First-principles data

[HSE06 ΔSCF on r²SCAN geometries] InGaZnO4 in a low-density amorphous state at 4.75 g/cm³, Ga atom (neighbours O at 1.90, 1.91, 1.95, 2.06 and 2.15 Å; nearest metal In at 3.11 Å; 2.55 Å from the defect) at interstitial H (charge +1; as a hydroxyl; nearest metals Zn at 2.5 Å, Ga at 2.6 Å, Zn at 2.6 Å, In at 2.6 Å and In at 2.8 Å) (remark: not checked against measurements; a learned potential made the glass; without the cell's charged background, about 0.2 eV higher per unit of positive charge): Ga 2p chemical shift in binding energy, referenced to the average of all Ga sites in the defect-free film = 0.80 eV